1. V_O near the interfaces of SiO₂ on polar-terminated Al₀.₂₅Ga₀.₇₅N, 1.0 Å into the amorphous SiO2 from interface 1, the metal face, (0001), of Al0.25Ga0.75N against SiO2, total charge +2, reaction: H in the O vacancy + H on a nearby anion → the vacancy + H2: r²SCAN (remark: one path at one site in one model; the H2 is bound to the site; only H's modes are counted, with one too many at the saddle; not checked against measurements) ΔE_ZPE‡ (forward, H) -0.086 eV, ZPE(TS) − ZPE(initial state), D isotope -0.061 eV, zero-point vibrational energy correction to the reverse activation barrier, ordinary hydrogen (¹H) -0.006 eV, zero-point energy correction to the reverse barrier for deuterium -0.004 eV, reaction ZPE change, products minus reactants, with ¹H -0.080 eV, zero-point energy contribution to ΔE of reaction, with deuterium -0.057 eV
2. aqueous Si-N scission with HF as the etching species (SiF₃-N(CH₃)₂ cluster for SiCN), 3 further explicit waters, etchant at 1 mol/L, associative path: r2SCAN-D4/SMD//B3LYP-D4 (remark: this method missed its lab check) complexation free energy at 25 °C (reactant complex minus separated reactants) 26.4 kJ/mol, Gibbs free energy of the first transition state (Si-F bond formation and H transfer) relative to the separated reactants at 25 °C 41.2 kJ/mol, ΔG(INT1, adduct) at 25 °C relative to separated reactants 5.7 kJ/mol, Gibbs free energy of the second intermediate (adduct) relative to the separated reactants at 25 °C -66.4 kJ/mol, G_rel of the 3rd TS (Si-O bond-forming step, T = 25 °C, zero at separated reactants) -52.4 kJ/mol, G(INT3, adduct) − G(separated reactants) at 25 °C -86.7 kJ/mol